- orthorhombic CrZn2O4 in Imma, No. 74: r2SCAN+U unscreened plasma frequency 1.29 eV, √⟨v_F²⟩ 2.03 ×10⁵ m/s, interconnect figure of merit ρλ 62.7 ×10⁻¹⁶ Ω m², ωp,min 0.91 eV, maximum plasma frequency 1.60 eV, resistivity scaling figure of merit ρλ for the best axis 44.2 ×10⁻¹⁶ Ω m²
- triclinic Mn8TaSc3 in P1, No. 1: r²SCAN unscreened plasma frequency 1.88 eV, √⟨v_F²⟩ 1.68 ×10⁵ m/s, interconnect figure of merit ρλ 26.1 ×10⁻¹⁶ Ω m², ωp,min 1.42 eV, maximum plasma frequency 2.25 eV, resistivity scaling figure of merit ρλ for the best axis 19.4 ×10⁻¹⁶ Ω m²
- tetragonal CuPt2Nb in I4/mmm, No. 139: r²SCAN theoretical band gap with SOC 0.00 eV
- Cs2BaPu3O12 in P-1: r2SCAN+U number of electrons in occupied 5f states per Pu atom 4.8, barycentre of the filled part of the Pu 5f band referenced to the valence band edge Ev -2.01 eV, number of electrons in occupied 2p states per O atom 4.5, barycentre of the filled part of the O 2p band referenced to the valence band edge Ev -2.40 eV
- monoclinic InNaRbCl3 in P21/m, No. 11: r2SCAN+rVV10 shifted to the HSE06 gap n at 589 nm along the indicatrix axis 30° from the crystallographic c axis 1.75, refractive index at 589 nm for light polarized at 33° to a 1.79, nb(589 nm) 1.80
- monoclinic Al6ZnAg5 in C2/m, No. 12: r²SCAN volume per atom 16 Å3/atom
- LaRhSn5 in P4/mmm: r²SCAN DOS at the Fermi level 0.55 per eV per atom
- monoclinic AlMo4Ti in C2/m, No. 12: r²SCAN bulk modulus 195 GPa